{"compound": "rock-salt TiC", "space_group": "Fm-3m", "method": "B3LYP", "bulk modulus [GPa]": 259, "experiment": "bulk modulus 242 GPa (cubic, polycrystal, 293 K)"}
{"compound": "B2 TiNi", "space_group": "Pm-3m", "method": "PBE+D3", "bulk modulus [GPa]": 174, "experiment": "bulk modulus 140 GPa (B2)"}
{"compound": "defect stannite HgIn2Te4", "method": "revPBE", "bulk modulus [GPa]": 18, "experiment": "bulk modulus 29.9 GPa (defect stannite, single crystal, 77 K, ultrasonic)"}
{"compound": "Cr2GeC MAX phase", "space_group": "P63/mmc", "method": "optB86b-vdW", "bulk modulus [GPa]": 195, "experiment": "bulk modulus 165 GPa (sound velocities)"}